Calculated properties

[r2SCAN] La8Ir3Pt2 [P-1, No. 2]: bulk modulus B0 = 35 GPa